DFT results

formula, space group, case, functional, remark, net magnetization [μ_B/atom]
CoNi3Al2, Pmmm, parallel (FM) spin order, MS0, -, 0.42
BaMn2Ge2, I4/mmm, (001) in-plane biaxial strain of +2%, DFT (r2SCAN), -, 1.26
Ba2LaRuO6, P-1, -, HLE17, -, 0.30
Fe2Ni9As, P4/mmm, -, optPBE-vdW, -, 0.86
VP2S6, R3, -, PBEsol+SOC, -, 0.11
TaNbMn2Ni4, P4/mmm, uniaxial strain ∥ [001]: +1%, DFT (r2SCAN), -, 0.70
EuFCl, P4/nmm, -, DFT (r2SCAN), -, 2.33
LiFeI4, P2/m, alternating spin-up and spin-down (100) planes, r2SCAN+rVV10, doubtful: a label or description may not fit the structure that was computed, 0.00
CoCrCl6, R-3, -, SCAN, -, 0.13
manganese selenide (MnSe), P63/mmc, "spiral order, spins rotating in 90° steps", HISS, -, 0.00
CrAu3, I4/mmm, -, DFT (LDA), -, 0.00
TaCo, Pm-3m, -, MS2, not the ground state, 0.90